Calculated properties

Q: What does MVS give for triclinic Sn₂Ta₂TiZrTe₁₂ (P1)?
A: The average DOS within approximately ±0.4 eV of the Fermi level is 0.359 states/eV per atom.

Task: estimate the PBEsol result for neutral interstitial bismuth (Biᵢ) in trigonal Bi₂CuY₆ (P31m) (supercell size: 27 atoms) (remark: doubtful: two programs disagree under PBEsol).
Answer: average DOS within approximately ±0.4 eV of the Fermi level 1.115 states/eV per atom, total spin magnetic moment of the cell 0.002 Bohr magnetons and largest single-site spin moment (m_max) 0.000 Bohr magnetons

Task: estimate the HSE06 result for a lithium dopant on a gold site (Li_Au) (site 2 of 3) in orthorhombic Ga₃AgAu₄La₂ (C222) (1 of 12 replaced).
Answer: average DOS within approximately ±0.4 eV of the Fermi level 0.479 states/eV per atom

Task: estimate the HSE06 result for Ni substituting for Rh (site 1 of 3) in Sr2LaRh4Sb3 (C222) (1 in 12).
Answer: average DOS within approximately ±0.4 eV of the Fermi level 0.431 states/eV per atom

Q: What does optB88-vdW give for NiYbSb half-Heusler (remark: 4f moments left out)?
A: The average DOS within approximately ±0.4 eV of the Fermi level is 0.939 states/eV per atom and the largest single-site spin moment (m_max) is 0.000 Bohr magnetons.

Task: estimate the PBEsol result for VSiC2 (P3m1).
Answer: average DOS within approximately ±0.4 eV of the Fermi level 0.379 states/eV per atom

Task: estimate the HISS result for monoclinic Mn₄Sc₄Si₃Ge (Pm).
Answer: average DOS within approximately ±0.4 eV of the Fermi level 0.354 states/eV per atom, spin polarization near EF -58.21 % and largest single-site spin moment (m_max) 4.197 Bohr magnetons

Q: What does r2SCAN+rVV10 give for Si substituting for Co in PtCoO2 (R-3m) (1 in 7)?
A: The average DOS within approximately ±0.4 eV of the Fermi level is 0.398 states/eV per atom.

Task: estimate the r²SCAN result for Cr substituting for Fe (next to 8 Fe) in Fe3Ge (Fm-3m) (1 in 24).
Answer: average DOS within approximately ±0.4 eV of the Fermi level 0.737 states/eV per atom and largest single-site spin moment (m_max) 2.735 Bohr magnetons

Task: estimate the HSE12s result for GaTi₂C MAX phase.
Answer: average DOS within approximately ±0.4 eV of the Fermi level 0.271 states/eV per atom

Task: estimate the PBEsol result for trigonal Ga₂Zn₄Ca₃Sr₃ (P3m1).
Answer: average DOS within approximately ±0.4 eV of the Fermi level 0.616 states/eV per atom and Ca₃Zn₂Ga–Sr₃Zn₂Ga mixing energy (P3̄m1 endmembers as reference) 11.96 meV/atom

Task: estimate the HSE06 result for a niobium dopant on a titanium site (Nb_Ti) in orthorhombic TiNi (Pnma) (1 of 16 replaced).
Answer: average DOS within approximately ±0.4 eV of the Fermi level 0.571 states/eV per atom

Q: What does HSE06 give for a neutral silicon vacancy (V_Si) in orthorhombic RuTaSi (Pnma) (supercell size: 24 atoms)?
A: The average DOS within approximately ±0.4 eV of the Fermi level is 0.441 states/eV per atom.

Task: estimate the PBEsol result for Pt3Sn4 (C2/m).
Answer: average DOS within approximately ±0.4 eV of the Fermi level 0.330 states/eV per atom

Task: estimate the HSEsol result for a gallium dopant on a germanium site (Ga_Ge) in orthorhombic Cr₃GeC (Cmcm) (1 of 6 replaced).
Answer: average DOS within approximately ±0.4 eV of the Fermi level 0.277 states/eV per atom, spin polarization near EF -32.15 % and largest single-site spin moment (m_max) 1.901 Bohr magnetons

Task: estimate the N12 result for neutral interstitial niobium (Nbᵢ) in trigonal NbAlCN (P3m1) (supercell size: 36 atoms).
Answer: average DOS within approximately ±0.4 eV of the Fermi level 0.269 states/eV per atom

Task: estimate the r²SCAN result for an indium dopant on an iridium site (In_Ir) in rhombohedral Al₄Ni₂IrRu (R3̄m) (1 of 4 replaced).
Answer: average DOS within approximately ±0.4 eV of the Fermi level 0.458 states/eV per atom

Q: What does HSE06 give for a silver dopant on a niobium site (Ag_Nb) in cubic Ir₃Nb (Pm3̄m) (25% Ag-doped)?
A: The average DOS within approximately ±0.4 eV of the Fermi level is 0.491 states/eV per atom.

Q: What does r2SCAN+rVV10 give for an antimony dopant on an aluminum site (Sb_Al) in B2 AlRh (1 of 16 replaced)?
A: The average DOS within approximately ±0.4 eV of the Fermi level is 0.451 states/eV per atom.

Task: estimate the HSE06 result for a neutral zirconium vacancy (V_Zr) (site 1 of 3) in trigonal Zr₃HfSb₂P₂ (P3m1) (supercell size: 32 atoms).
Answer: average DOS within approximately ±0.4 eV of the Fermi level 0.366 states/eV per atom

Task: estimate the PBEsol result for a zinc dopant on a palladium site (Zn_Pd) (site 1 of 3) in tetragonal Ga₃CuPd₄Sr₂ (P4̄m2) (25% Zn-doped).
Answer: average DOS within approximately ±0.4 eV of the Fermi level 0.469 states/eV per atom

Q: What does rMS-RPBEl give for a tungsten substitutional (W_Ni) in Ni (3.7% W-doped)?
A: The average DOS within approximately ±0.4 eV of the Fermi level is 1.137 states/eV per atom, the spin polarization near EF is -63.69 %, the total spin magnetic moment of the cell is 15.94 Bohr magnetons and the largest single-site spin moment (m_max) is 0.811 Bohr magnetons.

Task: estimate the optB88-vdW result for Zr substituting for Hf in HfTiAl2 (P4/mmm) (1 in 8).
Answer: average DOS within approximately ±0.4 eV of the Fermi level 0.803 states/eV per atom

Task: estimate the HSE06 result for neutral antisite rhodium on the zinc sublattice (Rh_Zn) in cubic SnZnRh (F4̄3m) (supercell size: 24 atoms).
Answer: average DOS within approximately ±0.4 eV of the Fermi level 0.438 states/eV per atom

Q: What does optB88-vdW give for neutral antisite magnesium on the lanthanum sublattice (Mg_La) in cubic AgLaMg₂ (F4̄3m) (supercell size: 64 atoms)?
A: The average DOS within approximately ±0.4 eV of the Fermi level is 0.653 states/eV per atom.

Q: What does PBEsol give for neutral antisite uranium on the bismuth sublattice (U_Bi) in tetragonal BiUTe (P4/nmm) (supercell size: 24 atoms)?
A: The average DOS within approximately ±0.4 eV of the Fermi level is 2.256 states/eV per atom, the spin polarization near EF is 70.45 %, the total spin magnetic moment of the cell is 18.86 Bohr magnetons and the largest single-site spin moment (m_max) is 2.438 Bohr magnetons.

Q: What does r2SCAN-L give for Hf substituting for Zr in Zr2ZnN (R-3m) (1 in 14)?
A: The average DOS within approximately ±0.4 eV of the Fermi level is 0.468 states/eV per atom.

Task: estimate the PBEsol result for neutral interstitial yttrium (Yᵢ) in monoclinic Y₈C₄Bi (C2/m) (supercell size: 26 atoms).
Answer: average DOS within approximately ±0.4 eV of the Fermi level 0.768 states/eV per atom

Task: estimate the LDA result for a gallium dopant on an iridium site (Ga_Ir) in A15 IrCr₃ (1 of 8 replaced).
Answer: average DOS within approximately ±0.4 eV of the Fermi level 1.294 states/eV per atom

Task: estimate the r²SCAN result for a neutral H interstitial in WMo2AlN4 (P3m1) (32-atom cell).
Answer: average DOS within approximately ±0.4 eV of the Fermi level 0.476 states/eV per atom

Task: estimate the PBEsol result for a nickel dopant on a cobalt site (Ni_Co) (site 1 of 3) in rhombohedral PdCo₆ (R3̄m) (4.17% Ni-doped).
Answer: average DOS within approximately ±0.4 eV of the Fermi level 1.067 states/eV per atom, spin polarization near EF -64.74 %, total spin magnetic moment of the cell 40.41 Bohr magnetons and largest single-site spin moment (m_max) 1.786 Bohr magnetons

Q: What does LDA give for Pb substituting for Ti in Ti2WMoSe8 (Imm2) (1 in 4)?
A: The average DOS within approximately ±0.4 eV of the Fermi level is 0.376 states/eV per atom.